Computed values

## orthorhombic Mg3STe2 (Immm)
revPBE results
volume: 24.6 Å³/atom

## monoclinic ordered Sn0.25Si0.75O2 (C2/m)
DFT (PBEsol) results
volume: 8.8 Å³/atom